At the HSE06-D3(BJ)//r2SCAN+rVV10 with a CCSD(T) cluster correction level, the reaction O-SiHCl2* + H2O → O-SiCl2(OH)* + H2 (co-reactant's ligand exchange; following O-H* + SiHCl3 → O-SiHCl2* + HCl; the grafted Si is bonded to one O of the surface) on hydroxylated α-cristobalite SiO₂(101) (single silanols, 4.9 OH/nm²) (cell area 1.63 nm²) (remark: r2SCAN+rVV10 missed its lab check on barriers) shows a ΔE‡ relative to the adsorbed reactants of 1.60 eV, a ΔETS (vs. separated reactants) of 0.92 eV and an Ea,rev (from adsorbed products) of 2.15 eV.

At the HSE06-D3(BJ)//r2SCAN+rVV10 with a CCSD(T) cluster correction level, the etch step (*Ge)GeCl3 + H(g) → *Ge• + GeHCl3(g) (H• breaking the last Ge-Ge back bond) on Ge(111), with one H on each top Ge atom (1.25 nm² cell) (remark: this method missed its lab check on barriers; its electronic state is in doubt; semilocal DFT tends to lower or remove radicals' barriers) shows a reaction barrier with respect to the adsorbed reactant of 0.60 eV and a ΔETS (relative to the separated reactants) of 0.60 eV.

At the HSE06-D3(BJ)//r2SCAN+rVV10 level, the etch step COF2(g) → COF (on 1 Si) + F (on 1 Si) (COF2 breaking its C-F bond) on Si(111)-(2×2) adatom and rest-atom structure, clean (1.54 nm² supercell) (remark: not checked against measurements; a barrierless path may exist; a higher saddle may lie on the way; other bonds change too; the path starts from an adduct; the saddle covers only a later part of the step) shows an ETS − EIS of 1.34 eV and a ΔETS (relative to the separated reactants) of -0.30 eV.